Simulation summary

S4 Sc4 Se1 in No. 12 by r2SCAN meta-GGA => mean interband ε2 from 800 to 2500 nm 5.2
LiVOsSi in F-43m by r²SCAN shifted to the HSE06 gap => direct absorption at 589 nm 90 per μm, efficiency of an ideal solar cell 0.5 μm thick by direct absorption 15.4 %